First-principles data

monoclinic La4GeSbSe2 in No. 10 by r2SCAN+rVV10 -> resistivity times mean free path along worst axis 33.2 ×10⁻¹⁶ Ω m²
tetragonal AgScCr2O8 in No. 119 by HSE06 -> calculated band gap 1.8 eV
rhombohedral Hf3Ti4TaN8 in No. 166 by r2SCAN -> plasma frequency 6.90 eV, rms Fermi velocity 6.93 ×10⁵ m/s, resistivity times mean free path 7.47 ×10⁻¹⁶ Ω m², lowest plasma frequency 6.86 eV, highest plasma frequency 6.92 eV, resistivity times mean free path along best axis 7.42 ×10⁻¹⁶ Ω m²
rhombohedral LaYMg2Ag4 in No. 166 by r2SCAN -> absorption of a small sphere in water (400 to 700 nm) 30 μm²/μm³, absorption of a small sphere in water (700 to 1350 nm) 6.6 μm²/μm³
orthorhombic Er2ReB6 in No. 55 by r2SCAN -> reflectance (450 nm) 42 %, reflectance (550 nm) 41 %, reflectance (633 nm) 40 %, reflectance (650 nm) 40 %
tetragonal Mn2VAl in No. 123 by r2SCAN -> volume 14 Å³/atom
orthorhombic Hg2Co2O2(SO4)2·H2O in No. 57 by r2SCAN+U -> electron mass (along b) 0.49 m_e, electron mass (along a) 0.50 m_e, electron mass (along c) 0.98 m_e
Fr2LiNbS4 in P-1 by r2SCAN+rVV10 -> volume 32 Å³/atom
orthorhombic Li8Sb2Te in No. 71 by r2SCAN -> volume 19 Å³/atom
cubic HfCo4Cu in No. 216 by r2SCAN -> unscreened plasma energy of free electrons 4.22 eV, lowest plasmon 9.99 eV, plasmonic quality −ε1/ε2 at 633 nm 0.40, sunlight absorbed by an opaque piece 36 %, daylight through a 10 nm film 24 %, mean interband ε2 from 800 to 2500 nm 53
orthorhombic Y2PSe in No. 59 by r2SCAN -> resistivity times mean free path along worst axis 42.7 ×10⁻¹⁶ Ω m²
cubic VMnRuZn in No. 216 by r2SCAN -> absorption of a small sphere in water (400 to 700 nm) 9.4 μm²/μm³, absorption of a small sphere in water (700 to 1350 nm) 5.0 μm²/μm³